Computed values

Task: estimate the PET-OMat-S+D3(BJ) (machine-learned potential) result for InGa7As8 (R3m).
Answer: volume 23.6 Å³/atom

Q: What does DFT (LDA) give for ZnPb2I6 (C2/m)?
A: The volume is 37.1 Å³/atom.